Calculated properties

| Crystal | Space group | Functional | Mean atomic volume [Å³ per atom] |
|---|---|---|---|
| CaAg₆Zn₆ | No. 71 | r2SCAN | 16.7 |